Computed values

formula	space group	method	result
Mn$_2$V$_6$Ti	C2/m	DFT-r2SCAN	formation energy from the elements -0.1 eV atom⁻¹
La$_6$As$_3$P$_2$Se	C2/m	r²SCAN+rVV10	reflectance at 450 nm 31 %; reflectance at 550 nm 31 %; reflectance at 633 nm 33 %; reflectance at 650 nm 33 %
C$_2$H$_{10}$As$_2$N$_2$O$_4$	C2/c	r²SCAN+rVV10	As 4p orbital occupancy per atom 1.8; mean energy of the filled arsenic 4p states measured from the valence band edge -3.67 eV; O 2p orbital occupancy per atom 5.0; mean energy of the filled oxygen 2p states measured from the valence band edge -2.96 eV; N 2p orbital occupancy per atom 4.0; mean energy of the filled nitrogen 2p states measured from the valence band edge -7.45 eV
ReRbCs$_4$O$_6$	C2/m	DFT-r2SCAN	zz component of the Rb electric-field-gradient tensor in its principal axis system -16.8 ×10²¹ V/m²; EFG asymmetry parameter η at the Rb site 0.50; modulus of the rubidium nuclear quadrupole coupling e²Qq/h 54.3 MHz; maximum rubidium nuclear quadrupole resonance (NQR) frequency 28.3 MHz; zz component of the Re electric-field-gradient tensor in its principal axis system -2.26 ×10²¹ V/m²; EFG asymmetry parameter η at the Re site 0.83
Mg$_6$Ca$_5$Sr	Cmmm	DFT-r2SCAN	hyperbolic bandwidth 0.00 eV; absorptive part ε$_2$ of the interband dielectric function averaged from 800 to 2500 nm 9.0
Mn$_2$ScSi$_2$	I4/mmm	DFT-r2SCAN	ε$_2$ at 3 eV excluding the intraband (Drude) term 12; ε$_2$ at 5 eV excluding the intraband (Drude) term 8.9
FeCu$_2$Sr$_3$O$_9$	P$\bar{3}$m1	DFT-HSE06	calculated energy band gap 0.0 eV
RuFeO$_4$	P2$_1$/c	DFT-r2SCAN	⟨μ$_{spin}$(Fe)⟩ including induced moments 4.48 Bohr magnetons; ⟨μ$_{spin}$(Ru)⟩ including induced moments 2.35 Bohr magnetons
Sc2Pd5Au	Pbam	DFT-r2SCAN	mean Bader basin volume V$_{Bader}$ of Sc 9.9 Å3; mean Bader basin volume V$_{Bader}$ of Pd 17.6 Å3; mean Bader basin volume V$_{Bader}$ of Au 19.8 Å3
Y$_5$PS$_4$	I4/m	DFT-r2SCAN	volume-specific absorption cross-section σ$_{abs}$/V of a small sphere in H₂O (400–700 nm) 47 μm²/μm³; volume-specific absorption cross-section σ$_{abs}$/V of a small sphere in H₂O (700–1350 nm) 4.6 μm²/μm³
K2GeF6	P-3m1	DFT-r2SCAN	r²SCAN bandgap excluding SOC 7.27 eV
V$_2$BaLi$_2$O$_7$	R32	DFT-r2SCAN	electron effective mass for density of states calculations 6.1 mₑ; N$_c$ at room temperature 3.8e+20 cm⁻³; energy separation to the next conduction band 0.00 eV; hole mass 7.7 mₑ; hole DOS effective mass 14 mₑ; effective density of states in the valence band at room temperature 1.3e+21 cm⁻³
CuSrF$_6$	P$\bar{1}$	r²SCAN + SOC	anisotropy constant K 0.16 MJ/m³; magnetic anisotropy energy (MAE) 0.098 meV per magnetic atom
C$_{16}$H$_{26}$Cl$_2$N$_4$O$_4$Pt	P$\bar{1}$	r²SCAN+rVV10	formation energy from the elements -0.2 eV atom⁻¹
InZrY$_2$C	P4/mmm	DFT-r2SCAN	CIE 1976 lightness 78; a* -2; CIELAB b* 0.00; C* 2
Pt$_4$Ca$_2$LiSi$_3$	P$\bar{4}$m2	DFT-r2SCAN	real permittivity ε′ at 633 nm -7.4; Im(ε) at 633 nm 12